{"compound": "Pt4Ni2Ge2Si", "space_group": "No. 38", "system": "-1% biaxial strain in the (001) plane", "method": "PBEsol", "d_max from Si to its first coordination shell [angstrom]": 2.522, "strain perpendicular to the (001) plane [%]": 1.093}
{"compound": "Co4Ge7Si", "space_group": "C2", "system": "+0.75% uniaxial strain along [100]", "method": "PBE", "d_max from Si to its first coordination shell [angstrom]": 2.424, "average transverse strain [%]": -0.187}
{"compound": "MoSi2C3", "space_group": "No. 44", "method": "PBE", "d_max from Si to its first coordination shell [angstrom]": 1.907}
{"compound": "Ge3SiO8", "space_group": "No. 71", "system": "-2.4% uniaxial strain along [100]", "method": "PBE", "d_max from Si to its first coordination shell [angstrom]": 1.906, "average transverse strain [%]": 0.915}
{"compound": "SnGe4Si7", "space_group": "No. 8", "system": "+2.25% uniaxial strain along [010]", "method": "r2SCAN", "d_max from Si to its first coordination shell [angstrom]": 2.542, "average transverse strain [%]": -0.440}
{"compound": "SnSi2O6", "space_group": "C2", "system": "at 6 GPa", "method": "r2SCAN", "d_max from Si to its first coordination shell [angstrom]": 1.632, "volumetric strain [%]": -12.92}
{"compound": "GeSi3O8", "space_group": "No. 12", "system": "-1% uniaxial strain along [001]", "method": "LDA", "d_max from Si to its first coordination shell [angstrom]": 1.822, "average transverse strain [%]": 0.311}
{"compound": "γ-Ca2SiO4", "space_group": "Pnma", "system": "+2% biaxial strain in the (100) plane", "method": "PBEsol", "d_max from Si to its first coordination shell [angstrom]": 1.668, "strain perpendicular to the (100) plane [%]": -2.053}
{"compound": "Sn2SiGeO8", "space_group": "No. 65", "system": "at 2 GPa", "method": "PBEsol", "d_max from Si to its first coordination shell [angstrom]": 1.842, "volumetric strain [%]": -0.869}
{"compound": "ZrSi2O6", "space_group": "No. 5", "system": "-1% uniaxial strain along [100]", "method": "PBE", "d_max from Si to its first coordination shell [angstrom]": 1.641, "average transverse strain [%]": 0.334}
{"compound": "GeSiCSn", "space_group": "Cm", "system": "+1.5% uniaxial strain along [001]", "method": "PBE", "d_max from Si to its first coordination shell [angstrom]": 1.865}
{"compound": "SnSiO4", "space_group": "C2", "system": "at 4.5 GPa", "method": "PBE", "d_max from Si to its first coordination shell [angstrom]": 1.641, "volumetric strain [%]": -17.45}
{"compound": "SiSn", "space_group": "No. 8", "system": "-1% biaxial strain in the (010) plane", "method": "PBEsol", "d_max from Si to its first coordination shell [angstrom]": 2.668, "strain perpendicular to the (010) plane [%]": 0.670}
{"compound": "thortveitite-type In2Si2O7", "system": "+2.4% uniaxial strain along [100]", "method": "PBEsol", "d_max from Si to its first coordination shell [angstrom]": 1.644, "average transverse strain [%]": -0.760}
{"compound": "SnGe2SiO8", "space_group": "No. 71", "system": "+4.5% uniaxial strain along [001]", "method": "PBEsol", "d_max from Si to its first coordination shell [angstrom]": 2.091, "average transverse strain [%]": -0.317}
{"compound": "TiZr2TaSi4", "space_group": "No. 25", "method": "PBE", "d_max from Si to its first coordination shell [angstrom]": 3.089}